DFT results

AuNiSn$_{2}$ (P$\bar{3}$m1, no. 164), in the PdNiSn$_{2}$ lattice
functional: PBE
mean nearest-neighbour distance: 2.618 angstrom
⟨d⟩ from the Au site to its 8 NNs: 2.772 angstrom

NiAs-type CrTe (P63/mmc)
functional: WC
net magnetic moment μ: 2.0 μB/atom
lab value: saturation moment per atom = 1.2 μB (hexagonal pyrrhotite structure, 0 K)

TaMnB$_{4}$ (P6$_{3}$mc, no. 186), AFM, alternating (0001) planes
functional: PBEsol
calculated band gap: 0.0 eV

GeSi2N4 (P21/m), +2% uniaxial strain along [010]
functional: PBEsol
remark: doubtful
electron band mass: 0.43 mₑ